DFT results

With r2SCAN+rVV10 with independent particles and r2SCAN+rVV10's gap, where absorption reaches 1 per μm, we obtain for CsYCdSe3 (Cmcm) (gap: own, wavelength: 589, thickness: 500) an absorption onset (α = 1 μm⁻¹) of 2.77 eV. Calculations on cubic perovskite CsSnF3 with r2SCAN+rVV10 with independent particles and HSE06's gap, where absorption reaches 1 per μm yield an absorption onset (α = 1 μm⁻¹) of 2.21 eV. Calculations on hexagonal RbSnAs (No. 186) with r2SCAN+rVV10 with independent particles and r2SCAN+rVV10's gap, where absorption reaches 1 per μm yield an absorption onset (α = 1 μm⁻¹) of 1.12 eV. Calculations on perovskite SrHfS3 (Pnma) with r2SCAN with independent particles and HSE06's gap, where absorption reaches 1 per μm (remark: 0.98 eV above the gap) yield an absorption onset (α = 1 μm⁻¹) of 2.50 eV. Calculations on tetragonal SnWO4 (No. 88) with r2SCAN with independent particles and HSE06's gap, where absorption reaches 1 per μm (remark: by direct transitions alone, 0.17 eV above the indirect gap) yield an absorption onset (α = 1 μm⁻¹) of 3.39 eV. Calculations on tetragonal LaCdSbO (No. 129) with r2SCAN with independent particles and r2SCAN's gap, where absorption reaches 1 per μm (remark: by direct transitions alone, 0.76 eV above the indirect gap) yield an absorption onset (α = 1 μm⁻¹) of 1.84 eV. Calculations on tetragonal Li2Cd3SiAs4 (No. 111) with r2SCAN with independent particles and r2SCAN's gap, where absorption reaches 1 per μm yield an absorption onset (α = 1 μm⁻¹) of 0.75 eV. With r2SCAN+rVV10 with independent particles and HSE06's gap, where absorption reaches 1 per μm, we obtain for orthorhombic Rb2ZrS3 (No. 63) (gap: HSE06, wavelength: 589, thickness: 500) an absorption onset (α = 1 μm⁻¹) of 2.65 eV. Calculations on trigonal LuCdCI (No. 164) with r2SCAN+D4 with independent particles and r2SCAN+D4's gap, where absorption reaches 1 per μm yield an absorption onset (α = 1 μm⁻¹) of 1.77 eV. Calculations on monoclinic CuMgF5 (No. 15) with r2SCAN with independent particles and HSE06's gap, where absorption reaches 1 per μm (remark: by direct transitions alone, 0.05 eV above the indirect gap) yield an absorption onset (α = 1 μm⁻¹) of 3.36 eV. With r2SCAN with independent particles and HSE06's gap, where absorption reaches 1 per μm, we obtain for chalcopyrite CdGeP2 (No. 122) (gap: HSE06, wavelength: 589, thickness: 500) an absorption onset (α = 1 μm⁻¹) of 1.88 eV. With r2SCAN+rVV10 with independent particles and G0W0's gap, where absorption reaches 1 per μm, we obtain for CaLa2GeBr4 (P-3m1) (gap: G0W0, wavelength: 1064, thickness: 500) (remark: by direct transitions alone, 0.11 eV above the indirect gap) an absorption onset (α = 1 μm⁻¹) of 0.90 eV. With an independent-particle absorption spectrum (r2SCAN+rVV10, shifted to HSE06's gap), we obtain for orthorhombic Be3AsP (No. 24) an absorption onset (α = 1 μm⁻¹) of 2.25 eV, an ion-clamped dielectric constant within the independent-particle approximation (IPA) of 9.61, a spread in the absorption edge across light polarizations of 0.61 eV and a calculated energy of the absorption threshold above the fundamental gap of 0.98 eV. Calculations on orthorhombic ScGaOBr2 (No. 63) with r2SCAN+rVV10 with independent particles and HSE06's gap, where absorption reaches 1 per μm (remark: by direct transitions alone, 0.27 eV above the indirect gap) yield an absorption onset (α = 1 μm⁻¹) of 3.70 eV. With r2SCAN with independent particles and r2SCAN's gap, where absorption reaches 1 per μm, we obtain for tetragonal KLiSiAs2 (No. 119) (remark: by direct transitions alone, 0.18 eV above the indirect gap) an absorption onset (α = 1 μm⁻¹) of 0.81 eV. With r2SCAN with independent particles and r2SCAN's gap, where absorption reaches 1 per μm, we obtain for rhombohedral Na3TlF6 (No. 146) (gap: own, wavelength: 589, thickness: 500) an absorption onset (α = 1 μm⁻¹) of 4.59 eV. With r2SCAN+rVV10 with independent particles and HSE06's gap, where absorption reaches 1 per μm, we obtain for triclinic Hg3Sb2O2F8 (No. 2) an absorption onset (α = 1 μm⁻¹) of 1.85 eV. With r2SCAN with independent particles and HSE06's gap, where absorption reaches 1 per μm, we obtain for rhombohedral Ba3Ge2O4Te3 (No. 160) (remark: 0.55 eV above the gap) an absorption onset (α = 1 μm⁻¹) of 2.93 eV. Calculations on monoclinic Sn2WO5 (No. 12) with r2SCAN with independent particles and HSE06's gap, where absorption reaches 1 per μm (remark: by direct transitions alone, 0.64 eV above the indirect gap) yield an absorption onset (α = 1 μm⁻¹) of 3.66 eV. Calculations on Sn3Mo4Te8Cl6 (P312) with r2SCAN+rVV10 with independent particles and HSE06's gap, where absorption reaches 1 per μm (remark: by direct transitions alone, 0.20 eV above the indirect gap) yield an absorption onset (α = 1 μm⁻¹) of 1.46 eV. With r2SCAN with independent particles and HSE06's gap, where absorption reaches 1 per μm, we obtain for trigonal CaAs2O6 (No. 162) (remark: by direct transitions alone, 0.31 eV above the indirect gap) an absorption onset (α = 1 μm⁻¹) of 6.03 eV. Calculations on monoclinic K2PdF4 (No. 12) with an independent-particle absorption spectrum (r2SCAN, shifted to HSE06's gap) (remark: by direct transitions alone, 0.09 eV above the indirect gap) yield an absorption onset (α = 1 μm⁻¹) of 4.35 eV. With r2SCAN+rVV10 with independent particles and HSE06's gap, where absorption reaches 1 per μm, we obtain for tetragonal NaBaP (No. 129) (remark: by direct transitions alone, 0.11 eV above the indirect gap) an absorption onset (α = 1 μm⁻¹) of 1.17 eV. With r2SCAN+rVV10 with independent particles and HSE06's gap, where absorption reaches 1 per μm, we obtain for orthorhombic CaSiN2 (No. 33) (gap: HSE06, wavelength: 589, thickness: 500) (remark: by direct transitions alone, 0.27 eV above the indirect gap) an absorption onset (α = 1 μm⁻¹) of 5.15 eV. Calculations on triclinic ordered NbOI0.5Br1.5 (No. 1) with an independent-particle absorption spectrum (r2SCAN+D4, shifted to HSE06's gap) (remark: by direct transitions alone, 0.38 eV above the indirect gap) yield an absorption onset (α = 1 μm⁻¹) of 2.18 eV. With r2SCAN+rVV10 with independent particles and r2SCAN+rVV10's gap, where absorption reaches 1 per μm, we obtain for β-InSe (No. 194) an absorption onset (α = 1 μm⁻¹) of 1.06 eV. Calculations on tetragonal BaAgF5 (No. 119) with an independent-particle absorption spectrum (r2SCAN+rVV10, shifted to HSE06's gap) yield an absorption onset (α = 1 μm⁻¹) of 2.44 eV, an ion-clamped dielectric constant within the independent-particle approximation (IPA) of 2.67, a spread in the absorption edge across light polarizations of 0.04 eV and a calculated energy of the absorption threshold above the fundamental gap of 0.56 eV. With r2SCAN+rVV10 with independent particles and r2SCAN+rVV10's gap, where absorption reaches 1 per μm, we obtain for orthorhombic Na2LiInP2 (No. 72) (remark: by direct transitions alone, 0.39 eV above the indirect gap) an absorption onset (α = 1 μm⁻¹) of 1.74 eV. Calculations on tetragonal CsInBr2Cl (No. 139) with r2SCAN+rVV10 with independent particles and HSE06's gap, where absorption reaches 1 per μm (remark: by direct transitions alone, 0.75 eV above the indirect gap) yield an absorption onset (α = 1 μm⁻¹) of 2.11 eV. Calculations on cubic Rb2TeI6 (No. 225) with r2SCAN+rVV10 with independent particles and r2SCAN+rVV10's gap, where absorption reaches 1 per μm (remark: by direct transitions alone, 0.39 eV above the indirect gap) yield an absorption onset (α = 1 μm⁻¹) of 1.77 eV. Calculations on orthorhombic K2SiAs2 (No. 72) with an independent-particle absorption spectrum (r2SCAN+rVV10, shifted to HSE06's gap) (remark: by direct transitions alone, 0.44 eV above the indirect gap) yield an absorption onset (α = 1 μm⁻¹) of 2.15 eV. With r2SCAN with independent particles and G0W0's gap, where absorption reaches 1 per μm, we obtain for triclinic As8O11 (No. 1) an absorption onset (α = 1 μm⁻¹) of 4.17 eV.